{"formula": "Ga-substituted ZnSe (F-43m, 3.12% Ga occupancy on the Zn site, 6.9×10²⁰ cm⁻³)", "case": "periodic dopants in the neutral charge state, lattice vectors of the r2SCAN-relaxed undoped host, spin-orbit effects omitted", "xc": "DFT (r2SCAN)", "remark": "not checked against measurements; its carriers are neither clearly free nor bound", "mean energy of the minority-spin Ga s level in the conduction band (above the valence band edge) [eV]": 2.55, "bottom of the minority-spin Ga s level in the conduction band (above the valence band edge) [eV]": 2.43, "top of the minority-spin Ga s level in the conduction band (above the valence band edge) [eV]": 2.60, "filling of the minority-spin Ga s level in the conduction band [%]": 0.0, "share on Ga of the minority-spin Ga s level in the conduction band [%]": 34}